At the r2SCAN meta-GGA level, interstitial O at the asymmetric 53° (12 -10 -2 3)/(-4 -6 10 13) grain boundary in hcp Ru (rank 118 among 161 sites, lowest MLIP energy first, solute density 0.77 nm⁻²) (remark: not checked against measurements) shows a segregation energy from its most stable site in bulk Ru (negative if bound) of -0.37 eV.